DFT results

PET-OMat-S (machine-learned potential) predicts that a neutral Zr vacancy (site 4 of 4) in ScZr9Al2 (P4/mmm) (24-atom cell, from the pure elements) has a formation energy of 2.0 eV.
optPBE-vdW predicts that the point defect V_Bi (q = 0) (next to 8 Bi, 2 Ca and 2 La) in tetragonal CaLaBi6 (P4/mmm) (supercell size: 32 atoms, reference: pure elements) (remark: doubtful: it includes the strain energy of another functional's geometry) has a formation energy of 0.4 eV.
MACE-MPA-0 (machine-learned potential) predicts that rhombohedral Ta3V3CrGa (R3) has a volume of 15 Å³ per atom.
DFT-LDA predicts that tetragonal LaPtAs (I41md) has a density of states within about 0.2 eV of the Fermi level of 0.510 states/eV per atom.